Calculated properties

Crystal & Space group & System & Method & Remark & Surface formation energy [J m⁻²] \\
\hline
orthorhombic Ba6RhPt2 intermetallic & Pnnm & (102) slab & r²SCAN & - & 0.48 \\
monoclinic SrWN3 (strontium tungsten nitride) & C2/m & (20-1) slab & r²SCAN & - & 0.94 \\
Nd2Ru3Pd & R-3m & (01-15) surface & r²SCAN & - & 1.68 \\
orthorhombic TbFeAl intermetallic & Amm2 & (211) slab & r²SCAN & - & 1.42 \\
orthorhombic Mg2Au intermetallic & Pnma & (101) slab & r²SCAN & - & 0.92 \\
triclinic Ba8LaRh7F40 (barium lanthanum rhodium fluoride) & P-1 & (1-10) slab & r²SCAN & perhaps lowered by a distortion & 0.52 \\
monoclinic Sm2HgO4 (samarium mercury oxide) & C2/m & (201) slab & r²SCAN & - & 0.72 \\
tetragonal SrCdAl3 intermetallic & I4mm & (100) slab & r²SCAN & - & 0.87 \\
rhombohedral Sr3Al2O6 (strontium aluminum oxide) & R32 & (10-14) slab & r²SCAN & - & 1.23 \\
CaGa2 & P63/mmc & (0001) surface & r²SCAN & - & 0.93 \\
monoclinic BaCaMoF7 (barium calcium molybdenum fluoride) & P21/c & (010) slab & r2SCAN+U & - & 0.56 \\
monoclinic Fe8Ni intermetallic & C2/m & (62-1) slab & r²SCAN & - & 2.58 \\
Mg2Cd3Se5 & Cmc21 & (110) surface & r²SCAN & - & 0.38 \\
orthorhombic BaMnF4 (barium manganese fluoride) & Cmc21 & (081) slab & r2SCAN+U & - & 0.52 \\
orthorhombic TiNbOs intermetallic & Cmcm & (151) slab & r²SCAN & - & 2.97 \\
hexagonal InMo3Te3 (indium molybdenum telluride) & P63/m & (11-20) slab & r2SCAN+rVV10 & - & 0.30 \\
cubic NiP2 & Pa-3 & (100) slab, ISPIN = 1 & r²SCAN & - & 1.14 \\
tetragonal In3SbSe2 & I4/mmm & (211) slab & r2SCAN+rVV10 & - & 0.52 \\
orthorhombic Y5HfRh6 intermetallic & Immm & (001) slab & r²SCAN & - & 1.20 \\
wurtzite AlN & - & (11-20) slab & r2SCAN+rVV10 & - & 2.71 \\
Ag8In7RhTe8Se8 & C2 & (041) surface & r2SCAN+rVV10 & - & 0.46 \\
In8Se & I4/mmm & (332) surface & r²SCAN & - & 0.25 \\
Zr2Si & P-62m & (20-21) surface & r²SCAN & - & 1.98 \\
Bi16SiO19(SO3)7 & P1 & (01-1) surface & r²SCAN & - & 0.50 \\
triclinic ZrTi7O16 (zirconium titanium oxide) & P1 & (01-2) slab & r²SCAN & - & 1.09 \\
TiNb4C4 & C2/m & (10-1) surface & r²SCAN & - & 1.98 \\
monoclinic Ca2Mn3O8 (calcium manganese oxide) & C2/m & (100) slab & r2SCAN+U & - & 1.12 \\
orthorhombic YPdCu intermetallic & Cmcm & (130) slab & r²SCAN & - & 1.13 \\
orthorhombic ScPtSi (scandium platinum silicide) & Pnma & (101) slab & r²SCAN & - & 1.52 \\
monoclinic Zn2SnGeN4 & Pc & (210) slab & r2SCAN+rVV10 & may be polar & 1.92 \\
tetragonal CuAlSiTe4 & I-4 & (110) slab & r2SCAN+rVV10 & may be polar & 0.61 \\
hexagonal Ba3Bi2MgO9 (barium bismuth magnesium oxide) & P63/mmc & (11-23) slab & r2SCAN+rVV10 & may be polar & 1.28 \\